Computed values

Phosphorus replacing nitrogen (PN) (next to 3 Nb and 3 Ti) in Nb₂TiZrN₄ (P3m1) (1 in 16) was studied in HSE06, where its ΔE_sub equals 3.21 eV.
the In₂Cu₃ (0001) surface (P3̄m1) (16.1 Å film) was studied in vdW-DF3-opt1, where its computed band gap E_g equals 0.00 eV.
W₂Nb (P2₁/m) was studied in GGA-PBEsol, where its bulk modulus B_0 equals 273 GPa.
Within GGA-PBEsol, VCa₆S₇O (I4mm) is found to have a hole effective mass (harmonic mean over directions) of 2.360 mₑ, a largest on-site spin moment of 0.736 μ_B and a formation energy referenced to the Fm3̄m phases of Ca₆VO₈ and Ca₆VS₈ of 13.97 meV per atom.
The (10-10) surface of ScPt2Zn (P63/mmc) (11.1 Å film) was studied in r²SCAN, where its computed band gap E_g equals 0.00 eV.
the NiCo₃ (111) surface (Pm3̄m) (8.0 Å film) was studied in rev-vdW-DF2 (remark: doubtful), where its spin polarisation in the vicinity of the Fermi level equals -73.09 %.
Within r²SCAN, a neutral tantalum antisite on the platinum site (TaPt) (next to 9 Pt and 3 Ta) in Pt₇Ta (C2/m) (32-atom cell, Ta-rich) is found to have a ΔE_f of -1.59 eV.
Ru₂P₃N (Pm) was studied in r²SCAN, where its enthalpy of formation equals -0.33 eV/atom.